Computed values

MACE-MPA-0 (machine-learned potential) run on rutile magnesium fluoride finished: lowest optical phonon at the zone centre (negative if imaginary) = 101.5 cm⁻¹
PBEsol run on TiWAl6 in #123 finished: lowest optical phonon at the zone centre (negative if imaginary) = 132.4 cm⁻¹
MACE-MPA-0 (machine-learned potential) run on Au2ZnSnS4 in #121 finished: lowest optical phonon at the zone centre (negative if imaginary) = -27.29 cm⁻¹
MACE-MPA-0 (machine-learned potential) run on YZr3 in #221 finished: lowest optical phonon at the zone centre (negative if imaginary) = 66.33 cm⁻¹
GFN1-xTB (tight binding) run on fluorite-type nickel disilicide, +1.5% uniaxial deformation along [001] finished: lowest optical phonon at the zone centre (negative if imaginary) = 164.1 cm⁻¹
r2SCAN run on GeSi3 in #10, biaxially strained by +0.8% in the (001) plane finished: lowest optical phonon at the zone centre (negative if imaginary) = 84.46 cm⁻¹
GFN1-xTB (tight binding) run on CuPt-ordered InGaP2 in #160, biaxially strained by +1.5% in the (0001) plane finished: lowest optical phonon at the zone centre (negative if imaginary) = 54.95 cm⁻¹
MACE-MPA-0 (machine-learned potential) run on B5NP4 in #160 finished: lowest optical phonon at the zone centre (negative if imaginary) = 122.9 cm⁻¹
PET-MAD-S 1.6 (machine-learned potential) run on NbSe2 (niobium diselenide), nanosheet finished: lowest optical phonon at the zone centre (negative if imaginary) = 137.2 cm⁻¹
PBEsol run on KGaHg2 in #216 finished: lowest optical phonon at the zone centre (negative if imaginary) = 56.43 cm⁻¹
LDA run on CdHgZn2S4 in P3m1, +2% biaxial strain in the (10-10) plane finished: lowest optical phonon at the zone centre (negative if imaginary) = 31.32 cm⁻¹
AM05 run on Ta2PSbS2 in Cm finished: lowest optical phonon at the zone centre (negative if imaginary) = 63.30 cm⁻¹